Computed values

## (10-10)-oriented AlN whose outermost Al atoms each carry one OH and whose outermost N atoms each carry one H, surface O atom (bonded to Al, and to W of the adsorbate; level with the adsorbate-free surface's top heavy atom) beside intact adsorbed WF6, coverage 1.08 per nm²
r2SCAN+rVV10 results
remark: the surface is metastable, as it has a lower form; partly dissociated, with a bond stretched by over 18%; at best metastable, as a reacted form is lower; a bond of the surface opens
d_O-Al: 2.06 Å
substrate–adsorbate bond distance d(O–W): 1.81 Å